Calculated properties

Calculations on Ni4CuSe8 (F-43m) with r2SCAN (remark: doubtful: the cells may be in different spin or electronic states, so their differences needn't come from the stated change) yield an energy of formation of -0.32 eV/atom.

With LDA, we obtain for Sr2FeCuP2 (P-6m2) (remark: not the ground state) a net moment of 0.42 μB/atom.